Simulation summary

formula & case & method & remark & relaxed nearest-neighbor H–Zr distance for the added H [Å] & relaxed nearest-neighbor H–O distance for the added H [Å] & relaxed nearest-neighbor H–Hf distance for the added H [Å] \\
\hline
short-circuited TiN(111)/Hf$_{0.5}$Zr$_{0.5}$O$_{2}$(001)/TiN(111) capacitor with a polar Pca2_1 film and Ti-terminated electrodes & 8 cation planes thick, ordered alloy, rock-salt TiN strained to fit the film, abrupt single-domain model, polarization counted from cubic fluorite, polarized from bottom to top, with one added H atom between cation planes 1 and 2 from the bottom, one per 79 Å², neutral cell & r²SCAN+rVV10 & not checked against measurements; the defect may be spread over several sites; the film became distorted at an interface & 1.94 & 2.20 & 2.63 \\